Calculated properties

| formula | case | method | remark | arithmetic mean of the Voigt and Reuss bulk moduli [GPa] | Hill average of the shear modulus, μ_H [GPa] |
|---|---|---|---|---|---|
| polar orthorhombic (Pca21) ZrO2 with Er on 18.8% of the cation sites and compensating vacancies on 4.69% of the O sites | stress-free, one quasi-random Zr26Er6O61 cell | r2SCAN+rVV10 | not checked against measurements; the polar phase is strongly distorted; a more distorted form of the stress-free polar phase is lower | 196 | 81 |
| polar orthorhombic (Pca21) Hf0.5Zr0.5O2 with Sn on 12.5% of the cation sites | stress-free, one quasi-random Hf14Zr14Sn4O64 cell | DFT (PBEsol) | not checked against measurements | 182 | 101 |
| Y,Ge-codoped polar orthorhombic (Pca2_1) ZrO2 with Y on 6.25% and Ge on 3.12% of the cation sites and compensating vacancies on 1.56% of the O sites | fully relaxed, single Zr29Y2GeO63 SQS | DFT (r2SCAN) | not checked against measurements | 195 | 89 |
| polar Pca2₁ phase of Hf0.5Zr0.5O2 with 6.25 cat.% Ba and 12.5 cat.% Ta | fully relaxed, single Hf13Zr13Ta4Ba2O64 SQS | hybrid DFT (HSE06) | not checked against measurements | 143 | 90 |
| Gd,Sc-codoped polar orthorhombic (Pca2_1) Hf0.5Zr0.5O2 with Gd on 6.25% and Sc on 6.25% of the cation sites and compensating vacancies on 3.12% of the O sites | fully relaxed, single Hf14Zr14Gd2Sc2O62 SQS | hybrid DFT (HSE06) | not checked against measurements; the polar phase is strongly distorted | 195 | 88 |
| polar orthorhombic (Pca21) Hf0.5Zr0.5O2 with W on 6.25% of the cation sites and compensating vacancies on 3.12% of the cation sites | stress-free, one quasi-random Zr15Hf14W2O64 cell | DFT (r2SCAN) | not checked against measurements | 161 | 95 |
| La,Ti-codoped polar orthorhombic (Pca2_1) ZrO2 with La on 12.5% and Ti on 6.25% of the cation sites and compensating vacancies on 3.12% of the O sites | fully relaxed, single Zr26La4Ti2O62 SQS | DFT (r2SCAN) | not checked against measurements; the polar phase is strongly distorted | 177 | 65 |
| cation–anion codoped Pca2₁ HfO2 (Ta on 3.12% of cation sites, N on 1.56% of anion sites) | fully relaxed, single Hf31TaO63N SQS | DFT (r2SCAN) | not checked against measurements | 222 | 118 |
| cation–anion codoped Pca2₁ ZrO2 (La on 6.25% of cation sites, H on 3.12% of anion sites) | fully relaxed, single Zr30La2O62H2 SQS | DFT (r2SCAN) | not checked against measurements | 191 | 98 |
| polar Pca2₁ phase of Hf0.5Zr0.5O2 with 3.12 cat.% Al and 3.12 cat.% Ta | fully relaxed, single Hf15Zr15AlTaO64 SQS | DFT (r2SCAN) | not checked against measurements | 202 | 107 |
| ZrO2:Ce in the polar orthorhombic phase at 12.5% cation substitution, the dopants filling adjacent (010) cation planes in turn | variable-cell relaxation to zero stress, Zr28Ce4O64 supercell | r2SCAN+rVV10 | not checked against measurements | 209 | 98 |
| cation–anion codoped Pca2₁ ZrO2 (Al on 3.12% of cation sites, F on 1.56% of anion sites) | fully relaxed, single Zr31AlO63F SQS | DFT (LDA) | not checked against measurements | 218 | 106 |
| Hf0.5Zr0.5O2 (Pca2₁) doped with Ti at 25% of the cation sublattice | fully relaxed, single Hf12Zr12Ti8O64 SQS | DFT (LDA) | not checked against measurements | 202 | 106 |
| polar orthorhombic (Pca21) Hf0.5Zr0.5O2 with Gd on 6.25% of the cation sites, Ce on 3.12% of the cation sites and compensating vacancies on 1.56% of the O sites | stress-free, one quasi-random Zr15Hf14Gd2CeO63 cell | r2SCAN+rVV10 | not checked against measurements | 211 | 102 |
| La,Ga-codoped polar orthorhombic (Pca2_1) ZrO2 with La on 3.12% and Ga on 3.12% of the cation sites and compensating vacancies on 1.56% of the O sites | fully relaxed, single Zr30LaGaO63 SQS | hybrid DFT (HSE06) | not checked against measurements | 191 | 100 |
| Ti-doped monoclinic ZrO2 (P21/c) with 6.25% of cation sites substituted | fully relaxed, single Zr30Ti2O64 SQS | r2SCAN+rVV10 | not checked against measurements | 166 | 90 |